HSE06 predicts that Cs2Hg2Br2I3Cl [Pm] (remark: doubtful: it relaxed to a cell whose proportions differ from the given one's by over 8%) has a ΔEf of -1.13 eV/atom.